Calculated properties

| Compound | Space group | Case | Theory | Remark | Result |
|---|---|---|---|---|---|
| tetragonal InAlSb2 | P-4m2 | neutral vacancy on the In sublattice, 32-atom cell, μi = μi(pure element) | MACE-MPA-0 (machine-learned potential) | - | formation energy 1.35 eV |
| hexagonal LuScOs4 | P6_3mc | - | PET-OMat-S (machine-learned potential) | - | average volume per atom 17.2 A^3/atom |
| orthorhombic NiRu3GeSi | Pmn2_1 | - | LDA | doubtful: it includes the strain energy of another functional's geometry | ΔE_mix vs. Pmn21 Ni4GeSi and Pmn21 Ru4GeSi 45.51 meV/atom |
| A15 Nb3Ir | - | - | SCAN | - | DOS near EF (about ±0.4 eV) 0.636 states/eV per atom |